We ran r²SCAN on an In atom (neighbours O at 2.10, 2.10, 2.22, 2.23, 2.23 and 2.24 Å; nearest metal Ga at 3.02 Å; 5.2 Å from the defect) at an O vacancy holding one H (charge 0; as H on metal; the missing O was bonded to 1 In, 1 Ga and 1 Zn; nearest metals In at 2.1 Å, Zn at 2.1 Å, Ga at 3.0 Å, Ga at 3.5 Å and Zn at 3.7 Å) in amorphous InGaZnO4 of low density (4.75 g/cm³) (remark: not checked against measurements; a learned potential made the glass; this method's Ga and In couplings were 30 to 70% too small in two measured radicals; the isotropic part lacks core polarization; this form is never the stable one in HSE06) and found that its A_iso(¹¹⁵In) is 69.3 MHz, its principal value of A(¹¹⁵In) with the smallest magnitude is 66.0 MHz, its principal hyperfine parameter A_ii of ¹¹⁵In (second largest in magnitude) is 66.6 MHz and its ¹¹⁵In hyperfine interaction along the principal axis of strongest coupling is 75.1 MHz.